When intermetallic La$_2$Ag$_4$ZnIn$_3$ (Amm2, No. 38) is calculated with DFT (PBEsol) (remark: doubtful: the cell and its end members may not have kept one structure), the ΔH$_{mix}$ relative to LaAg$_2$Zn$_2$ (I4/mmm) and LaAg$_2$In$_2$ (I4/mmm) is -0.094 meV atom⁻¹.